First-principles data

compound, symmetry, case, functional, remark, result
cubic yttrium sesquioxide, -, "O–Ge defect pair (O_i–Ge_Y), charge 0, spin 1/2, on the Y site with 6 O at a mean 2.28 Å, about C1 symmetry, nucleus: O with 4 Y at 2.24 to 2.38 Å and 1 O at 2.56 Å, 2.56 Å from the atom with the most spin", DD-PBE0 on HSE06 geometries, this charge is never the stable one, isotropic hyperfine parameter a for ¹⁷O -13.8 MHz; ¹⁷O anisotropic HFCC A_aniso (A∥ = A_iso + 2A_aniso) -7.18 MHz; ¹⁷O quadrupole coupling constant -1.40 MHz; site spin magnetisation (Voronoi-cell integration) 0.038 electrons
ordered Hf0.5Zr0.5O2, Pc, "Sr–Si defect pair (Sr_Hf–Si_Hf), polar orthorhombic phase, Hf and Zr in alternate (001) planes, charge -1, spin 1/2, about C1 symmetry, nucleus: O with 1 Si at 1.68 Å, 1 Zr at 2.25 Å and 1 Sr at 2.62 Å, 2.07 Å from the atom with the most spin", HSE06, this charge is never the stable one, isotropic hyperfine parameter a for ¹⁷O -90.4 MHz; ¹⁷O anisotropic HFCC A_aniso (A∥ = A_iso + 2A_aniso) -57.8 MHz; ¹⁷O quadrupole coupling constant 6.62 MHz; η 0.20; site spin magnetisation (Voronoi-cell integration) 0.346 electrons; integrated s spin density inside the atomic PAW sphere 0.013 electrons
α-quartz silicon(IV) oxide, P3221, "Li–B defect pair (Li_i–B_Si), charge -1, spin 1/2, about C1 symmetry, nucleus: O with 2 Si at 1.60 to 1.66 Å, 1.66 Å from the atom with the most spin", r²SCAN on HSE06 geometries, this charge is never the stable one; in a test radical the isotropic part was over 25% off the all-electron value, isotropic hyperfine parameter a for ¹⁷O -17.8 MHz; ¹⁷O anisotropic HFCC A_aniso (A∥ = A_iso + 2A_aniso) -2.03 MHz
beta-gallium sesquioxide, C2/m, "N–Li defect pair (N_O–Li_Ga), charge +1, spin 1, on the Ga site with 4 O at a mean 1.84 Å and the O site with 3 Ga at a mean 1.91 Å, about C1 symmetry, nucleus: O with 1 N at 1.27 Å, 1 Li at 1.92 Å and 1 Ga at 1.99 Å, 1.27 Å from the atom with the most spin", r²SCAN on HSE06 geometries, in a test radical the isotropic part was over 25% off the all-electron value, isotropic hyperfine parameter a for ¹⁷O -34.7 MHz; ¹⁷O anisotropic HFCC A_aniso (A∥ = A_iso + 2A_aniso) 18.2 MHz
hafnium(IV) silicate, I41/amd, "substitutional Ti impurity at the Hf site, charge -1, spin 1/2, about D2d symmetry, nucleus: O with 1 Si at 1.63 Å and 2 Hf at 2.11 to 2.25 Å, 4.35 Å from the atom with the most spin, mean of 8 alike", DD-PBE0 on HSE06 geometries, -, isotropic hyperfine parameter a for ¹⁷O -0.30 MHz; ¹⁷O anisotropic HFCC A_aniso (A∥ = A_iso + 2A_aniso) -0.16 MHz; site spin magnetisation (Voronoi-cell integration) 0.000 electrons
alpha-aluminum(III) oxide, R-3c, "substitutional S impurity at the O site, charge +1, spin 1/2, about C2 symmetry, nucleus: O with 4 Al at 1.87 to 2.00 Å, 2.67 Å from the atom with the most spin, mean of 2 alike", PBEsol on HSE06 geometries, this charge is never the stable one, isotropic hyperfine parameter a for ¹⁷O -5.30 MHz; ¹⁷O anisotropic HFCC A_aniso (A∥ = A_iso + 2A_aniso) -8.30 MHz; ¹⁷O quadrupole coupling constant 2.21 MHz; site spin magnetisation (Voronoi-cell integration) 0.051 electrons
rutile TiO2, P42/mnm, "Al on Ti's site next to F on O's site, charge -1, spin 1/2, about C1 symmetry, nucleus: O with 3 Ti at 1.88 to 2.03 Å, 2.03 Å from the atom with the most spin, mean of 2 alike", PBEsol on HSE06 geometries, -, isotropic hyperfine parameter a for ¹⁷O 3.75 MHz; ¹⁷O anisotropic HFCC A_aniso (A∥ = A_iso + 2A_aniso) -1.72 MHz; ¹⁷O quadrupole coupling constant 0.97 MHz; site spin magnetisation (Voronoi-cell integration) 0.010 electrons
monoclinic zirconium(IV) oxide, -, "H–Al defect pair (H_i–Al_Zr), charge -1, spin 1/2, about C1 symmetry, nucleus: O with 4 Zr at 2.16 to 2.28 Å, 2.18 Å from the atom with the most spin", r²SCAN on HSE06 geometries, this charge is never the stable one; in a test radical the isotropic part was over 25% off the all-electron value, isotropic hyperfine parameter a for ¹⁷O -3.09 MHz; ¹⁷O anisotropic HFCC A_aniso (A∥ = A_iso + 2A_aniso) -5.67 MHz